Computed values

Formula	Symmetry	System	Method	Remark	Result
cubic TiTaNbIr	F4̄3m, #216	-	HSE	-	D(E) averaged from about 0.2 eV below to about 0.2 eV above EF 0.687 states/eV per atom; mean Fermi velocity ⟨vF⟩ 4.149 10⁵ m/s
CaZn₂GaAl	-	(100) surface slab, thickness ≈ 10 Å, indexed as {100} in the underlying tetragonal cell, Cd substituted for the outermost Al	HSEsol	-	D(E) averaged from about 0.2 eV below to about 0.2 eV above EF 0.413 states/eV per atom
MgZrAg	P4/nmm	-	LDA	-	D(E) averaged from about 0.2 eV below to about 0.2 eV above EF 0.411 states/eV per atom
cubic WRu₂Al(110) surface	Fm3̄m, #225	4.3 Å thick film	BLYP	-	D(E) averaged from about 0.2 eV below to about 0.2 eV above EF 0.538 states/eV per atom
tetragonal SrNi₂P₂	I4/mmm, #139	-	HSE	-	D(E) averaged from about 0.2 eV below to about 0.2 eV above EF 0.449 states/eV per atom
Pt4Ag	R-3m	-	r²SCAN	-	D(E) averaged from about 0.2 eV below to about 0.2 eV above EF 1.264 states/eV per atom
orthorhombic Ti₃GeC	Cmcm, #63	-	GGA-PBEsol	-	D(E) averaged from about 0.2 eV below to about 0.2 eV above EF 0.609 states/eV per atom; Voigt–Reuss–Hill shear modulus 106.3 GPa; Hill-averaged Young's modulus 263.6 GPa; Poisson's ratio (Hill) 0.240; longitudinal wave velocity of the polycrystalline aggregate 7.448 km/s; transverse acoustic velocity vT in polycrystalline form 4.358 km/s
hexagonal Mg₃Sc₃Pd₂Au(101̄0) surface	P6̄2m, #189	6.2 Å thick film	TM	-	D(E) averaged from about 0.2 eV below to about 0.2 eV above EF 0.919 states/eV per atom
tetragonal NbRuRhAl(110) surface	P4mm, #99	8.5 Å thick film	HSE	-	D(E) averaged from about 0.2 eV below to about 0.2 eV above EF 0.341 states/eV per atom
tetragonal TiNiCu₂(001) surface	P4/nmm, #129	10.4 Å thick film	GGA-PBEsol	-	D(E) averaged from about 0.2 eV below to about 0.2 eV above EF 0.697 states/eV per atom
Cs2BiF6	Fm-3m	-	r²SCAN	-	D(E) averaged from about 0.2 eV below to about 0.2 eV above EF 0.547 states/eV per atom
tetragonal WAl	P4/nmm, #129	-	rev-vdW-DF2	-	D(E) averaged from about 0.2 eV below to about 0.2 eV above EF 0.457 states/eV per atom; mean Fermi velocity ⟨vF⟩ 4.430 10⁵ m/s
tetragonal SrZn₂Ge₂(100) surface	P4/nmm, #129	8.7 Å thick film	GGA-PBEsol	-	D(E) averaged from about 0.2 eV below to about 0.2 eV above EF 0.320 states/eV per atom
CeRuAsO	P4/nmm	-	GGA-PBEsol	-	D(E) averaged from about 0.2 eV below to about 0.2 eV above EF 1.236 states/eV per atom; spin polarization near EF 65.17 %; largest atomic spin magnetic moment 0.508 μB
tetragonal NbGa(001) surface	I4₁/amd, #141	14.8 Å thick film	LDA	-	D(E) averaged from about 0.2 eV below to about 0.2 eV above EF 0.653 states/eV per atom
monoclinic Sr₂In₃Bi₂(110) surface	C2/m, #12	9.5 Å thick film	TM	-	D(E) averaged from about 0.2 eV below to about 0.2 eV above EF 0.442 states/eV per atom
tetragonal ordered ZrIn₀.₅Al₀.₅(100) surface	I4̄m2, #119	10.4 Å thick film	r²SCAN	-	D(E) averaged from about 0.2 eV below to about 0.2 eV above EF 0.786 states/eV per atom
tetragonal BaPdCuGa₂	P4/nmm, #129	-	GGA-PBEsol	-	D(E) averaged from about 0.2 eV below to about 0.2 eV above EF 0.535 states/eV per atom
Au2Sb	P63/mmc	(11-20) surface, 4.2 Å film	GGA-PBEsol	doubtful	D(E) averaged from about 0.2 eV below to about 0.2 eV above EF 0.704 states/eV per atom
Hf5Zn	Cmmm	(010) surface, 19.4 Å film	r²SCAN+SOC	-	D(E) averaged from about 0.2 eV below to about 0.2 eV above EF 1.121 states/eV per atom
Zr₂AsN	-	(110) surface slab, thickness ≈ 8 Å, indexed as {100} in the underlying cubic cell, C substituted for the outermost As	AM05	doubtful	D(E) averaged from about 0.2 eV below to about 0.2 eV above EF 0.321 states/eV per atom
monoclinic La₂IrPd	P2₁/m, #11	-	r²SCAN	-	D(E) averaged from about 0.2 eV below to about 0.2 eV above EF 0.540 states/eV per atom
tetragonal YPt₂Cu₂	I4/mmm, #139	-	HSE	-	D(E) averaged from about 0.2 eV below to about 0.2 eV above EF 0.233 states/eV per atom
trigonal Ga₃N₂P	P3m1, #156	-	r²SCAN+D3(BJ)-ATM	-	D(E) averaged from about 0.2 eV below to about 0.2 eV above EF 0.056 states/eV per atom